RPBE-D3//r2SCAN+rVV10 predicts that SiF₄ on the (101) face of low-cristobalite SiO₂ bearing 4.9 single silanol groups per nm² (non-dissociative adsorption, θ = 0.61 nm⁻²) (remark: the same calculation in r2SCAN+rVV10 missed its lab check) has an adsorption energy (negative if bound) of -0.22 eV. r2SCAN+rVV10 predicts that Ta(NtBu)(NEt2)3 adsorbed on hydroxylated α-Al2O3(0001), with 15.3 bridging OH per nm² (non-dissociative adsorption, θ = 0.73 nm⁻²) (remark: not checked against measurements) has an adsorption energy (negative if bound) of -1.25 eV. RPA+rSE@PBEsol//r2SCAN+rVV10 predicts that SiCl₄ on hydroxyl-covered monoclinic HfO₂ (1̄11) with μ1-OH, bridging OH and H₂O densities of 2.3, 2.3 and 2.3 nm⁻², respectively (non-dissociative adsorption, θ = 0.76 nm⁻²) (remark: not checked against measurements; at best metastable, as a reacted form is lower in r2SCAN+rVV10; a bond of the surface opens) has an adsorption energy (negative if bound) of -1.37 eV. RPBE-D3//r2SCAN+rVV10 gives AlMe2Cl adsorbed on bare Si(100), with buckled dimers (p(2×2)) (non-dissociative adsorption, θ = 0.85 nm⁻²) (remark: the same calculation in r2SCAN+rVV10 missed its lab check; partly dissociated, with a bond stretched by over 18%; counts from the monomer, though the vapour can be largely dimers; at best metastable, as a reacted form is lower in r2SCAN+rVV10) an adsorption energy (negative if bound) of -1.67 eV.